First-principles data

| Compound | Symmetry | System | Theory | Remark | Result |
|---|---|---|---|---|---|
| diarsenic triselenide | C2/m | Ag substituting for As (Ag(As)), 4i Wyckoff site, 6 Se neighbours, mean distance 2.68 Å | r²SCAN+rVV10 | this charge state isn't settled | nearest-neighbor Ag-Se distance (charge state 0) 2.65 Å; Δr(Ag) from the lattice site, q = 0 0.10 Å |
| MgZn7Se8 | F-43m | Ag substituting for Mg (Ag(Mg)), ordered alloy | r2SCAN meta-GGA | - | nearest-neighbor Ag-Se distance (charge state 0) 2.56 Å; Δr(Ag) from the lattice site, q = 0 0.02 Å; nearest-neighbor Ag-Se distance (charge state -1) 2.59 Å; Δr(Ag) from the lattice site, q = -1 0.02 Å |